Simulation summary

We ran DFT-r2SCAN on ZrRu2SiGe (space group Pmmn) (2 + 2 superlattice) and found that its density is 8.142 g/cm^3, its average nearest-neighbour interatomic distance is 2.487 angstrom, its cell parameter a is 4.107 angstrom, its lattice parameter b is 9.476 angstrom, its c-axis lattice parameter is 8.261 angstrom and its avg. distance from Si to its 5 NNs is 2.353 angstrom.

When SrMg2SnGe (space group I4mm, tetragonal) (1/1 SL) is calculated with DFT-r2SCAN, the ΔEf is -0.51 eV/atom.

We ran DFT-r2SCAN on VCoSi2 (space group P4/nmm) and found that its density is 5.683 g/cm^3, its average nearest-neighbour interatomic distance is 2.386 angstrom, its cell parameter a is 3.514 angstrom, its c-axis lattice parameter is 7.856 angstrom and its avg. distance from Si to its 4 NNs is 2.367 angstrom.

We ran DFT-PBEsol on Mg2CoRhGa3 (space group Cm, monoclinic) (1/1 SL) and found that its ΔEf is -0.39 eV/atom.